## free-standing ZrO₂ slab (parent phase: tetragonal P42/nmc, orientation: (101), cation layers: 6), indexed on a 3.6 × 3.6 × 5.2 Å cell, with 2 H2O taken up on each face, doped with 1 Al for Zr and 1 interstitial H per 45 Å² cell, dopants in the outermost cation layer
r2SCAN+rVV10 results
remark: this method missed its lab check; the doped film is only metastable with the dopants in the middle
dopant segregation energy referenced to the central layers of the film (negative values favour segregation): -1.566 eV per Al